DFT results

Q: What does DFT-LDA give for Cd substituting for Hg (site 2 of 3) in Hg3Zn2Se5 (Cm) (1 in 9) (remark: doubtful: it includes the strain energy of another functional's geometry)?
A: The substitution energy is -0.68 eV.

Task: estimate the DFT-LDA result for a Sb-on-Ge substitution (site 1 of 3) in monoclinic Ge₅Te₆ (C2/m, #12) (1/15 substitution) (remark: doubtful: it includes the strain energy of another functional's geometry).
Answer: substitution energy -0.03 eV

Q: What does HSE give for Zr substituting for Sc (site 1 of 2) in MgSc2GeO6 (R3) (1 in 14)?
A: The substitution energy is 2.58 eV.

Q: What does rMS-RPBEl give for Mo substituting for Si in A15 V3Si (Pm-3n) (1 in 8)?
A: The substitution energy is 1.52 eV.

Task: estimate the GGA-PBEsol result for Hf substituting for Mo (site 1 of 2) in MoN (P31c) (1 in 24) (remark: doubtful: a reported test of magnetic order or of stability may not show what is said of it).
Answer: substitution energy -1.82 eV

Q: What does SevenNet-0 (machine-learned potential) give for a Zn-on-Ga substitution (next to 3 As and 1 P) in orthorhombic In₅Ga₃PAs₇ (Pmm2, #25) (1/6 substitution)?
A: The substitution energy is 0.15 eV.

Task: estimate the r2SCAN+D3(BJ)-ATM result for a Zn-on-Ga substitution in orthorhombic AgGaO₂ (Pna2₁, #33) (1/8 substitution) (remark: doubtful).
Answer: substitution energy 2.74 eV

Task: estimate the r²SCAN result for S substituting for O in BaH4O2Br2 (C2/c) (1 in 16).
Answer: substitution energy 3.23 eV